First-principles data

molybdenum diboride in No. 194 | DFT (r2SCAN) | ΔH_f: -0.34 eV per atom; vs experimental value: MoB2 (hexagonal, P6/mmm): formation enthalpy = -96.2 kJ/mol (298 K)
Ga₃La₂O₁₀Pd₁₁Th₄ in No. 139 | DFT (r2SCAN) | ΔH_f: -2.31 eV per atom
ErScZr2Ru4 in P4/mmm | DFT (r2SCAN) | ΔH_f: -0.66 eV per atom
HfIrSn in No. 216 | DFT (r2SCAN) | ΔH_f: -0.79 eV per atom
Tb3HfS6 in P21/m | r2SCAN+rVV10 | ΔH_f: -2.25 eV per atom
PaRh₂Y₂ in No. 15 | DFT (PBEsol) | ΔH_f: -0.69 eV per atom
N₁₂NaSi₆TaW₂ in No. 189 | DFT (r2SCAN) | ΔH_f: -1.15 eV per atom
CdHg₂MgSe₄ in No. 121 | r2SCAN+rVV10 | ΔH_f: -0.65 eV per atom
Ge₂Te₃ in No. 162 | rev-vdW-DF2 | ΔH_f: -0.03 eV per atom
sodium disilicate in No. 14 | DFT (r2SCAN) | ΔH_f: -2.72 eV per atom; vs experimental value: formation enthalpy = -2473.6 kJ/mol (monoclinic, 298 K)
BaZnSnS4 in Ama2 | r2SCAN+rVV10 | ΔH_f: -1.24 eV per atom
MoSb2 in C2/m | r2SCAN+rVV10 | ΔH_f: -0.02 eV per atom
B₃BeGaO₇ in No. 186 | DFT (r2SCAN) | ΔH_f: -2.46 eV per atom
AlAuMg in No. 107, non-spin-polarized | DFT (r2SCAN) | ΔH_f: -0.33 eV per atom
Cs₄NiO₆V in No. 2 | r2SCAN+U | ΔH_f: -1.87 eV per atom
Hf₂O₆Ti in No. 60 | DFT (r2SCAN) | ΔH_f: -3.62 eV per atom
hafnium carbide in No. 194 | r2SCAN+rVV10 | ΔH_f: -1.08 eV per atom; vs experimental value: HfC (NaCl type, Fm-3m): formation enthalpy = -219 kJ/mol
Sb₄SeTe₅ in No. 166 | r2SCAN+rVV10 | ΔH_f: -0.16 eV per atom
Bi₂Na₄O in No. 10 | optB88-vdW | ΔH_f: -0.78 eV per atom
CuLuO₃ in No. 57 | r2SCAN+U | ΔH_f: -2.28 eV per atom
InGaSe3S2 in Cc | DFT (r2SCAN) | ΔH_f: -0.49 eV per atom
Sc3SbTe2 in Immm | r2SCAN+rVV10 | ΔH_f: -1.27 eV per atom
O₆Sn₂Zr in No. 136 | DFT (PBEsol) | ΔH_f: -2.27 eV per atom
lithium nickel phosphate in No. 63 | r2SCAN+U | ΔH_f: -2.26 eV per atom
Lu₂NiO₅Sr in No. 62 | DFT (r2SCAN) | ΔH_f: -3.05 eV per atom
Ga₂LuPt₂ in No. 164 | DFT (r2SCAN) | ΔH_f: -0.91 eV per atom
Ag₃PSe₄ in No. 18 | r2SCAN+rVV10 | ΔH_f: -0.11 eV per atom
Nb3CAs in Cmcm | DFT (PBEsol) | ΔH_f: -0.66 eV per atom
Bi₂CaO₆ in No. 162 | r2SCAN+rVV10 | ΔH_f: -1.54 eV per atom
F₁₂NiP₄ in No. 217 | r2SCAN+rVV10 | ΔH_f: -2.48 eV per atom
LiS₄Sb₄Se₄ in No. 216 | r2SCAN+rVV10 | ΔH_f: -0.36 eV per atom
MgTcC2 in P63/mmc | DFT (r2SCAN) | ΔH_f: 0.32 eV per atom